Simulation summary

Calculations on bismuth gold oxide (BiAuO2) in #11 with DFT (r2SCAN) yield an average net Bader charge per Bi atom of 1.92 e, an average net Bader charge per Au atom of 0.37 e and an average net Bader charge per O atom of -1.15 e.
With DFT (r2SCAN), we obtain for holmium nickel indium germanide (Ho4Ni2InGe4) in #12 an average net Bader charge per Ho atom of 1.50 e, an average net Bader charge per Ni atom of -0.57 e, an average net Bader charge per In atom of -0.51 e and an average net Bader charge per Ge atom of -1.09 e.
With DFT (r2SCAN), we obtain for MgCO3 in Pnma an average net Bader charge per Mg atom of 1.78 e, an average net Bader charge per C atom of 2.40 e and an average net Bader charge per O atom of -1.39 e.
With r2SCAN+U, we obtain for rubidium magnesium plutonium chloride (RbMgPuCl6) in #163 an average net Bader charge per Rb atom of 0.90 e, an average net Bader charge per Mg atom of 1.75 e, an average net Bader charge per Pu atom of 2.07 e and an average net Bader charge per Cl atom of -0.79 e.